Simulation summary

Crystal  Symmetry  Method  Result
Mn3Rh5B2  P4/mbm, #127  r2SCAN  Mn 3d orbital occupancy per atom 5.4; mean energy of the filled manganese 3d states measured from the Fermi level -2.87 eV; Rh 4d orbital occupancy per atom 8.3; mean energy of the filled rhodium 4d states measured from the Fermi level -2.88 eV; B 2p orbital occupancy per atom 2.4; mean energy of the filled boron 2p states measured from the Fermi level -4.75 eV
Cs2HgMoCl6  R-3m, #166  r2SCAN+U+rVV10  Cl 3p orbital occupancy per atom 5.6; Cl 3p-band center vs. VBM (occupied states) -3.85 eV
Y3Ru2Ge3  Cmcm, #63  r2SCAN  Ge 4p orbital occupancy per atom 2.9; mean energy of the filled germanium 4p states measured from the Fermi level -2.92 eV
RuRhZnGe  F-43m, #216  r2SCAN  Ge 4s orbital occupancy per atom 1.3; mean energy of the filled germanium 4s states measured from the Fermi level -9.89 eV; Ge 4p orbital occupancy per atom 2.9; mean energy of the filled germanium 4p states measured from the Fermi level -4.64 eV